DFT results

Within PBE0-D3(BJ), the gas-phase reaction Ti(NMe2)3(OMe) → Ti(NMe2)3 + OMe is found to have a R(Ti-O_LG) in the reactant, LG = leaving group of 1.806 angstrom, a total Mayer-Wiberg bond order to the leaving ligand of 0.90, a relaxed force constant of the breaking bond of 313 N/m, a total Bader charge of the departing ligand in the reactant complex of -0.63 e and a D$_{e}$ to unrelaxed fragments of 468 kJ mol⁻¹.